First-principles data

compound, space group, functional, magnetic moment [Bohr magnetons per atom]
Cu2CoGeSe4, No. 31, r2SCAN meta-GGA, 0.00
Sc6Co5 intermetallic, No. 71, r2SCAN meta-GGA, 0.00
RbSrVBr6, P-31c, r2SCAN+U+rVV10, 0.22
Cu3MgFe4O12, Im-3, r2SCAN+U, 0.45